Computed values

Formula  Space group  Case  Functional  Remark  Result
Zr2WCr2Mo  C2/m  -  OFR2  -  computed E_gap 0.00 eV
orthorhombic LaPS  Pnma  +1.5% uniaxial strain along [100]  r2SCANh  -  computed E_gap 0.88 eV
monoclinic Nb3VO10  Pm  -  PBEsol  -  computed E_gap 1.56 eV
hexagonal CsFeI3  P63/mmc  spins alternating (0001) planes  r²SCAN  doubtful: the run may have ended in a false, metastable or unconverged electronic or spin state  total energy with respect to the ferromagnetically initialised solution -21.24 meV per Fe atom
Fe3Cu5  P2/m  -  MACE-MPA-0 (machine-learned potential)  -  ΔE_f 0.16 eV/atom
hexagonal Fe6AlGaSi4  P6/mmm  -  r2SCAN+rVV10  -  net magnetization 0.80 μ_B/atom
tetragonal La2Cr2CSi2  I4/mmm  -  LDA  -  elastic stiffness c33 64.87 GPa; elastic stiffness c44 31.17 GPa; VRH Poisson's ratio 0.189; longitudinal wave velocity of the polycrystalline aggregate 4.728 km s⁻¹; v_t (polycrystal) 2.929 km s⁻¹; elastic-constant Debye temperature T_D 372.1 K
orthorhombic RhNiPt2Al4  Imm2  -  r2SCAN+rVV10+SOC  -  density of states within about 0.4 eV of the Fermi energy 0.409 states/eV per atom
tetragonal TaTiRu3Co3  P-4m2  -  rVV10  -  density of states within about 0.2 eV of the Fermi energy 1.218 states/eV per atom
Pb2HgS2Te  Cm  -  PET-MAD-S 1.6 (machine-learned potential)  -  V/N 30.4 Å3/atom
tetragonal HgZr2Mo  P4/mmm  -  TM  -  V/N 19.8 Å3/atom
orthorhombic CaIrIn2  Cmcm  -  OFR2  -  ΔE_f -0.52 eV/atom
monoclinic B2SbAs  Cm  +3% uniaxial strain along [100], other dimensions held  GW (G0W0@r2SCAN)  -  computed minimum direct band gap 1.196 eV
rhombohedral MgLa2SiO6  R-3  -2.4% biaxial strain in the (0001) plane  SCAN  -  hole effective mass (harmonic mean over directions) 1.753 mₑ
orthorhombic CrRuP  Pnma  at 2.5 GPa  HSE06  -  strong optical absorption onset E_onset at 10 μm⁻¹ 1.212 eV; spectral reflectance at 589 nm 54.20 %; real refractive index (589 nm) 4.947; imaginary refractive index (589 nm) 2.799; real refractive index (193 nm) 1.961; imaginary refractive index (193 nm) 1.998
Hf6RuTeSe  P-6  -  PET-OMat-S (machine-learned potential)  -  bulk modulus B_0 116 GPa